crystal & symmetry & case & functional & result \\
\hline
TiPtAu2 & Pmmn & - & r2SCAN & theoretical bandgap energy 0.00 eV \\
orthorhombic Re$_2$VB$_4$ & Immm, No. 71 & - & PBE, from the Fermi surface & mean plasma frequency 5.76 eV \\
CuBr-IV & P4/nmm & - & derived from a calculation of effective masses (r²SCAN on HSE06+D3's structure, without spin-orbit coupling) & ⟨m$_h$*⟩ parallel to the layers (r²SCAN) 1.44 m0 \\
trigonal Hf$_3$Ac$_2$O$_9$ & P$\bar{3}$c1, No. 165 & - & HSE06 & theoretical minimum direct band gap 5.59 eV; theoretical E$_{gap}$ with SO coupling 5.53 eV \\
Zr(SCN)2S & P-1 & - & r2SCAN & theoretical minimum direct band gap 1.72 eV \\
tetragonal TiBa$_3$O$_5$ & I4/mcm, No. 140 & - & r²SCAN+rVV10 & net magnetization 0.00 μB/atom \\
monoclinic HgSiSe$_3$ & P2$_1$, No. 4 & - & r²SCAN+rVV10 & theoretical minimum direct band gap 1.58 eV \\
hexagonal Bi$_2$ReZr$_6$ & P$\bar{6}$2m, No. 189 & - & linear response in PBEsol & λ$_e$-ph 1.70 \\
orthorhombic GaCd$_2$MgLi$_2$ & Pmma, No. 51 & wavelength: 250, thickness: 10 & PBEsol, for the best-conducting or the mean polarisation & lowest plasmon resonance energy (max-conductivity or avg. polarization) 10.10 eV \\
monoclinic HfMg$_2$Li$_2$TeSe$_4$ & C2/m, No. 12 & - & r2SCAN & cell volume per atom 21.8 Å3/atom \\
rhombohedral RhMg$_2$BaH$_8$ & R$\bar{3}$m, No. 166 & - & r²SCAN+rVV10 & lowest of the three principal plasma energies 2.30 eV; solar absorption efficiency of a flat surface 73 %; quasi-static Q$_{LSPR}$ (−ε$_1$/ε$_2$) at 633 nm 0.00; reflectance (633 nm) 13 %; daylight transmittance at a film thickness of 10 nm 67 %; reflectance difference between polarizations at 633 nm 17 points \\
tetragonal Ba$_5$Sb$_2$O$_2$ & P4/mmm, No. 123 & - & r2SCAN & theoretical minimum direct band gap 0.64 eV \\